DFT results

* clean Ru(0001), Br atom (bonded to Si, and to Ru of the surface; one of 3 alike) of intact adsorbed SiBr4, coverage 0.99 per nm²: r²SCAN ΔSCF on r²SCAN+rVV10 geometries (remark: not checked against measurements; at best metastable, as a reacted form is lower) core-level Br 3d5/2 binding-energy shift (relative to Br bonded to Si in gaseous SiBr4, after adding the adsorbate-free surface's work function) -1.31 eV, initial-state part of the Br 3d5/2 shift (relative to Br bonded to Si in gaseous SiBr4, after adding the adsorbate-free surface's work function) 1.59 eV, final-state (screening) part of the Br 3d5/2 shift (relative to Br bonded to Si in gaseous SiBr4, after adding the adsorbate-free surface's work function) -2.90 eV
* AlN(10-10), with one NH2 on each top Al and one H on each top N, Br atom (no bond to the surface; accepting 4 H bonds from N) of reacted HBr (split into Br (with no bond to the surface) and H (on N)), coverage 1.08 per nm²: r²SCAN ΔSCF on r²SCAN+rVV10 geometries (remark: not checked against measurements; other products may be lower) core-level Br 3d5/2 binding-energy shift (relative to Br bonded to H in gaseous HBr) -5.66 eV, initial-state part of the Br 3d5/2 shift (relative to Br bonded to H in gaseous HBr) -3.42 eV, final-state (screening) part of the Br 3d5/2 shift (relative to Br bonded to H in gaseous HBr) -2.24 eV